## Er-Ir-Ga compound ErIrGa (space group Pnma)
DFT-r2SCAN results
Fermi-level DOS projected onto Er 5d orbitals (per eV per Er atom): 0.50
Fermi-level DOS projected onto Ir 5d orbitals (per eV per Ir atom): 0.38
Fermi-level DOS projected onto Ga 4s orbitals (per eV per Ga atom): 0.040
Fermi-level DOS projected onto Ga 4p orbitals (per eV per Ga atom): 0.45